{"compound": "Nb2MoZn", "space_group": "P4/mmm", "system": "-0.75% uniaxial strain along [110]", "method": "r²SCAN", "density of states within about 0.2 eV of the Fermi energy [states/eV per atom]": 0.450, "E_strained − E_unstrained [meV per atom]": 0.611, "longitudinal stress in uniaxial tension (+) or compression (−) [GPa]": -1.645}
{"compound": "titanium digermanide", "space_group": "I4/mmm", "method": "HSE06", "density of states within about 0.2 eV of the Fermi energy [states/eV per atom]": 0.719, "average v_F [10⁵ m/s]": 5.445}
{"compound": "Au-Zn compound AuZn5", "space_group": "P-62m", "system": "-1.5% biaxial strain in the (0001) plane", "method": "PBEsol+SOC", "density of states within about 0.2 eV of the Fermi energy [states/eV per atom]": 0.214}
{"compound": "AgKSbCl6", "space_group": "C2", "system": "on the lattice of KAgBiCl6", "method": "r²SCAN", "remark": "doubtful: the average over energy may be far from the value at the Fermi level itself, and can even change the other way", "density of states within about 0.2 eV of the Fermi energy [states/eV per atom]": 0.599}